C10H10AuClN2S2 [C2/c] by r2SCAN + SOC → valence spin splitting 0.00 meV, valence spin splitting coefficient α 0.00 eV Å, conduction spin splitting 0.00 meV, conduction spin splitting coefficient α 0.00 eV Å
MgHfN2 [R-3m] by r2SCAN + SOC → valence spin splitting 0.00 meV, valence spin splitting coefficient α 0.00 eV Å, conduction spin splitting 0.00 meV, conduction spin splitting coefficient α 0.00 eV Å
Fr5Br4Cl [Immm] by r2SCAN + SOC → valence spin splitting 0.00 meV, valence spin splitting coefficient α 0.00 eV Å, conduction spin splitting 0.00 meV, conduction spin splitting coefficient α 0.00 eV Å
triclinic C$_{17}$H$_{21}$NO [P$\bar{1}$] by r2SCAN + SOC → valence spin splitting 0.00 meV, valence spin splitting coefficient α 0.00 eV Å, conduction spin splitting 0.00 meV, conduction spin splitting coefficient α 0.00 eV Å
KLuGeS4 [P21] by r2SCAN + SOC → valence spin splitting 3 meV, valence spin splitting coefficient α 0.05 eV Å, conduction spin splitting 0.00 meV
tetragonal Rb$_{2}$AlBr$_{5}$ [I4mm] by r2SCAN + SOC → valence spin splitting 6 meV, valence spin splitting coefficient α 0.13 eV Å, conduction spin splitting 0.00 meV
Sc(OH)3 [R-3] by r2SCAN + SOC → valence spin splitting 0.00 meV, valence spin splitting coefficient α 0.00 eV Å, conduction spin splitting 0.00 meV, conduction spin splitting coefficient α 0.00 eV Å
Ruddlesden-Popper Sr2HfO4 [I4/mmm] by r2SCAN + SOC → valence spin splitting 0.00 meV, valence spin splitting coefficient α 0.00 eV Å, conduction spin splitting 0.00 meV, conduction spin splitting coefficient α 0.00 eV Å
rhombohedral CsK$_{4}$CuSb$_{2}$ [R$\bar{3}$m] by r2SCAN + SOC → valence spin splitting 0.00 meV, valence spin splitting coefficient α 0.00 eV Å, conduction spin splitting 0.00 meV, conduction spin splitting coefficient α 0.00 eV Å
rhombohedral FrBrF$_{2}$ [R$\bar{3}$m] by r2SCAN + SOC → valence spin splitting 0.00 meV, valence spin splitting coefficient α 0.00 eV Å, conduction spin splitting 0.00 meV, conduction spin splitting coefficient α 0.00 eV Å
monoclinic NaAg(NO$_{3}$)$_{2}$ [C2/c] by r2SCAN + SOC → valence spin splitting 0.00 meV, valence spin splitting coefficient α 0.00 eV Å, conduction spin splitting 0.00 meV, conduction spin splitting coefficient α 0.00 eV Å
TlCu3S2 [C2/m] by r2SCAN + SOC → valence spin splitting 0.00 meV, valence spin splitting coefficient α 0.00 eV Å, conduction spin splitting 0.00 meV, conduction spin splitting coefficient α 0.00 eV Å
monoclinic C$_{6}$H$_{4}$IN$_{3}$ [P2$_{1}$/c] by r2SCAN + SOC → valence spin splitting 0.00 meV, valence spin splitting coefficient α 0.00 eV Å, conduction spin splitting 0.00 meV, conduction spin splitting coefficient α 0.00 eV Å
triclinic C$_{5}$H$_{6}$N$_{2}$O$_{5}$ [P$\bar{1}$] by r2SCAN + SOC → valence spin splitting 0.00 meV, valence spin splitting coefficient α 0.00 eV Å, conduction spin splitting 0.00 meV, conduction spin splitting coefficient α 0.00 eV Å
trigonal TlPd$_{2}$S$_{3}$ [P$\bar{3}$m1] by r2SCAN + SOC → valence spin splitting 0.00 meV, valence spin splitting coefficient α 0.00 eV Å, conduction spin splitting 0.00 meV, conduction spin splitting coefficient α 0.00 eV Å
SrHfO3 [P4mm] by r2SCAN + SOC → valence spin splitting 0.00 meV, conduction split off energy 0.27 eV, conduction spin splitting 0.00 meV, conduction spin splitting coefficient α 0.10 eV Å
monoclinic Fr$_{2}$SiB$_{4}$O$_{9}$ [C2] by r2SCAN + SOC → valence spin splitting 27 meV, conduction spin splitting 0.00 meV
tetragonal Ca$_{6}$Cu$_{3}$N$_{5}$ [P4$_{2}$mc] by r2SCAN + SOC → valence spin splitting 0.00 meV, conduction spin splitting 0.00 meV
tetragonal Na$_{2}$HI [P4/nmm] by r2SCAN + SOC → valence spin splitting 0.00 meV, valence spin splitting coefficient α 0.00 eV Å, conduction spin splitting 0.00 meV, conduction spin splitting coefficient α 0.00 eV Å
orthorhombic CuGaHfSe$_{3}$ [Cmcm] by r2SCAN + SOC → valence spin splitting 0.00 meV, valence spin splitting coefficient α 0.00 eV Å, conduction spin splitting 0.00 meV, conduction spin splitting coefficient α 0.00 eV Å
trigonal YInMo$_{2}$O$_{8}$ [P$\bar{3}$m1] by r2SCAN + SOC → valence spin splitting 0.00 meV, valence spin splitting coefficient α 0.00 eV Å, conduction spin splitting 0.00 meV, conduction spin splitting coefficient α 0.00 eV Å
monoclinic CuBF$_{4}$ (copper(I) tetrafluoroborate) [P2$_{1}$/c] by r2SCAN + SOC → valence spin splitting 0.00 meV, valence spin splitting coefficient α 0.00 eV Å, conduction spin splitting 0.00 meV, conduction spin splitting coefficient α 0.00 eV Å
Fr2PbBr2Cl2 [I4/mmm] by r2SCAN + SOC → valence spin splitting 0.00 meV, valence spin splitting coefficient α 0.00 eV Å, conduction spin splitting 0.00 meV, conduction spin splitting coefficient α 0.00 eV Å
tetragonal Rb$_{3}$KS$_{2}$ [P$\bar{4}$m2] by r2SCAN + SOC → valence spin splitting 0.00 meV, conduction spin splitting 0.00 meV